According to DFT (r2SCAN), Ta at the Σ11 (113)[1-10] symmetric tilt grain boundary of fcc Rh (most stable site, one solute atom per 0.84 nm²) has a smallest Ta-Rh spacing around the Ta solute of 2.50 Å, a Bader charge of the Ta solute of 1.61 e and a Voronoi volume of the Ta solute of 14.2 Å³.